DFT results

At the mBEEF level, the (11-20) surface of CaTlSbCl6 in P312 (10.5 Å film) shows an electron affinity of 3.79 eV.

According to r²SCAN+D3(BJ), a two-dimensional crystal of PbMnBr4 in P2/m (2 layers) has an electron affinity of 3.63 eV.

At the rVV10 level, a two-dimensional crystal of hafnium(IV) sulfide in R-3m (2 layers) shows an electron affinity of 5.33 eV.

According to hybrid DFT (HSE06), K2HfH6 (10-10) in P-62m (5.4 Å film) has an electron affinity of 0.61 eV.

At the DFT (r2SCAN) level, Mg2Zn3S2Te3 (11-20) in R3m (6.3 Å film) shows an electron affinity of 3.29 eV.

According to DFT (r2SCAN), AlBN2 (010) in Pc (11.3 Å film) has an electron affinity of 1.72 eV.

According to DFT (PBEsol), a two-dimensional crystal of Mo3S2Se4 (remark: doubtful) has an electron affinity of 3.66 eV.

According to TM, t-sodium tetrathioantimonate (100) (10.6 Å film) has an electron affinity of 3.81 eV.

According to hybrid DFT (HSE06), CaCu2GeSe4 (100) in I-42m (12.2 Å film) has an electron affinity of 3.69 eV.

According to r²SCAN+rVV10, the (100) surface of CaMnOS in Cmc21 (5.6 Å film) (remark: not the ground state) has an electron affinity of 2.74 eV.

At the DFT (PBEsol) level, PbCd2ZnSe4 (010) in Cm (4.2 Å film) shows an electron affinity of 3.14 eV.

According to mBEEF, a two-dimensional crystal of Re2SSeTe2 in P-1 (2 layers) has an electron affinity of 4.24 eV.

According to hybrid DFT (HSE06), CrAsTe (100) in Pca2_1 (6.3 Å film) has an electron affinity of 4.71 eV.

At the DFT (PBEsol) level, the neutral H vacancy (Vac_H) in a sheet of VSe2H (48-atom cell) shows an electron affinity of 5.19 eV.

According to DFT (r2SCAN), Ag2ClBr (110) in I-42d (4.2 Å film) has an electron affinity of 3.69 eV.

According to hybrid DFT (HSE06), the (001) surface of BaSiO3 in P212121 (12.4 Å film) has an electron affinity of 0.72 eV.

According to DFT (r2SCAN), a (10-10)-oriented film of MgCd2S3 (about 10 Å thick ({211} on the underlying cubic axes), with Hg for the outermost Cd) has an electron affinity of 4.88 eV.

At the PBE0@PBE level, the (100) surface of K2HOBr in P21/m (6.3 Å film) shows an electron affinity of 0.65 eV.

At the HSE12s level, the (100) surface of Sc2S2Se in Immm (11.1 Å film) shows an electron affinity of 3.57 eV.

At the DFT (PBEsol) level, the (11-20) surface of SrNiF6 in R-3m (3.6 Å film) shows an electron affinity of 6.99 eV.

At the DFT (PBEsol) level, the (010) surface of HgZn2SSe2 in Cm (8.0 Å film) shows an electron affinity of 4.25 eV.

At the r²SCAN+D3(BJ)-ATM level, the neutral S vacancy (VS) in a sheet of Hf2SnS6 (36-atom cell) (remark: doubtful) shows an electron affinity of 5.41 eV.

According to hybrid DFT (HSE06), a substitutional La impurity at the Y site (LaY) in a sheet of yttrium triiodide (1 in 8) has an electron affinity of 3.15 eV.

At the LAK level, In3AlN3P (010) in Cm (10.7 Å film) shows an electron affinity of 4.03 eV.

According to DFT (r2SCAN), Ga5PAs3Sb (010) in Cm (4.0 Å film) has an electron affinity of 3.60 eV.

At the hybrid DFT (HSE06) level, dicopper tin trisulfide (010) in Fdd2 (11.4 Å film) shows an electron affinity of 4.58 eV.

According to HSEsol, the (100) surface of MgTe in P42/mnm (15.5 Å film) has an electron affinity of 3.46 eV.

According to rVV10, InAl4As3Sb2 (010) in Cm (8.4 Å film) has an electron affinity of 4.16 eV.

At the r²SCAN+D3(BJ)-ATM+SOC level, a two-dimensional crystal of Sn3S5Se in P31m (2 layers) (remark: doubtful) shows an electron affinity of 5.04 eV.

According to DFT (PBEsol), CsAlTe2 (101) in I4/mcm (13.9 Å film) has an electron affinity of 2.51 eV.

According to DFT (r2SCAN), anatase titanium(IV) oxide (101) in I4_1/amd (3.5 Å film) has an electron affinity of 4.64 eV. When TiO2 (anatase, I41/amd) is measured, the electron affinity is 4.2 eV.

At the hybrid DFT (HSE06) level, CdHgS2 (100) in P-4m2 (14.5 Å film) shows an electron affinity of 4.65 eV.